Computed values

bilayer Ruddlesden–Popper La3Co2O7 was studied in r2SCAN (remark: doubtful: the run may have ended in a false, metastable or unconverged electronic or spin state), where its density of states within about 0.4 eV of the Fermi energy equals 0.333 states/eV per atom, its spin polarization ratio near the Fermi energy equals -54.83 % and its largest local spin magnetic moment μ_spin equals 1.315 μ_B.